First-principles data

crystal & space group & case & functional & remark & result \\
\hline
NaCd₂GaO₄ & I4̄2m, no. 121 & - & DFT (PBEsol) & - & bulk modulus 82 GPa \\
RbScTe₂ & R3̄m, no. 166 & +1% uniaxial deformation along [11̄00], cell otherwise fixed & DFT (PBEsol) & - & lowest optical phonon at the zone centre (negative if imaginary) 65.96 cm⁻¹ \\
BaSrCrTaO6 & F-43m & at 6 GPa & DFT (PBEsol) & not the ground state & volume 12 Å³/atom \\
Pb3Zn2S5 & R3m & - & r²SCAN+rVV10 & - & hole mass (harmonic mean over directions) 0.716 m_e \\